Task: estimate the r²SCAN+D3(BJ) result for Ge2SnSiO8 (P-1) (remark: doubtful: it includes the strain energy of another functional's geometry).
Answer: alloy formation enthalpy from the P21/c parent compounds GeSiO<sub>4</sub> and GeSnO<sub>4</sub> 36.82 meV per atom